Simulation summary

With DFT-PBE, we obtain for Zr2O3S (Pmm2) (+1% biaxial strain in the (001) plane) a first-shell S bond distance (max.) of 2.772 Å and an out-of-plane strain normal to (001) of -1.292 %.
Calculations on HfSn3S8 (#12) (under biaxial strain of +1% in the (100) plane) with r²SCAN+D3(BJ) yield a first-shell S bond distance (max.) of 2.597 Å and an out-of-plane strain normal to (100) of -0.718 %.
With DFT-r2SCAN, we obtain for CdZnS2 (Ima2) (-1.5% biaxial strain in the (100) plane) a first-shell S bond distance (max.) of 2.526 Å and an out-of-plane strain normal to (100) of 1.456 %.
With DFT-r2SCAN, we obtain for ordered PbS0.8Se0.2 (#12) (under biaxial strain of +1.5% in the (001) plane) a first-shell S bond distance (max.) of 3.043 Å and an out-of-plane strain normal to (001) of -1.081 %.
With PBE+D3(BJ), we obtain for Ti2Sn3S10 (#12) (uniaxial strain ∥ [010]: +0.75%) a first-shell S bond distance (max.) of 2.626 Å and a strain averaged over the two transverse directions of -0.200 %.
Calculations on ordered NaBiS1.5Se0.5 (#44) (uniaxial strain ∥ [001]: +1.6%) with DFT-PBE yield a first-shell S bond distance (max.) of 3.362 Å and a strain averaged over the two transverse directions of -0.173 %.
With DFT-PBE, we obtain for KCuZrS3 (#63) (under biaxial strain of -1% in the (100) plane) a first-shell S bond distance (max.) of 2.601 Å and an out-of-plane strain normal to (100) of 0.304 %.
With PBE+D3(BJ), we obtain for TaMo3S6Se2 (#6) (under biaxial strain of +1% in the (001) plane) a first-shell S bond distance (max.) of 2.439 Å and an out-of-plane strain normal to (001) of -0.303 %.
With DFT-PBE, we obtain for La4Se3S2O2 (Amm2) (at 1 GPa) a first-shell S bond distance (max.) of 2.749 Å and a volumetric change of -2.613 %.
Calculations on Sn4Se5S3 (Cm) (+1% biaxial strain in the (010) plane) with DFT-r2SCAN yield a first-shell S bond distance (max.) of 2.613 Å and an out-of-plane strain normal to (010) of -0.444 %.
Calculations on ordered AgInS0.5Se1.5 (#5) (uniaxial strain ∥ [100]: -1.5%) with DFT (LDA) yield a first-shell S bond distance (max.) of 2.479 Å and a strain averaged over the two transverse directions of 0.590 %.
Calculations on ordered TiSe0.5S0.5 (#25) (under biaxial strain of +3.6% in the (010) plane) with DFT (LDA) yield a first-shell S bond distance (max.) of 2.502 Å and an out-of-plane strain normal to (010) of -2.275 %.
With PBE+D3(BJ), we obtain for ordered SnS1.25Te0.75 (#8) (under biaxial strain of -1.5% in the (100) plane) a first-shell S bond distance (max.) of 2.646 Å and an out-of-plane strain normal to (100) of 1.563 %.
With PBE+D3(BJ), we obtain for ordered W0.5Mo0.5S2 (#6) (under biaxial strain of +1% in the (001) plane) a first-shell S bond distance (max.) of 2.415 Å and an out-of-plane strain normal to (001) of -0.496 %.
Calculations on Cu2SnS3 (#8) (uniaxial strain ∥ [100]: -2%) with DFT-r2SCAN yield a first-shell S bond distance (max.) of 2.526 Å and a strain averaged over the two transverse directions of 0.737 %.
Calculations on Be3Zn3S4Se2 (#8) (uniaxial strain ∥ [001]: +0.5%) with DFT-PBE yield a first-shell S bond distance (max.) of 2.382 Å and a strain averaged over the two transverse directions of -0.130 %.